| compound | space group | method | mean atomic volume [Å³ per atom] |
|---|---|---|---|
| CsLaGe2O6 | P4/mmm | r2SCAN meta-GGA | 12.0 |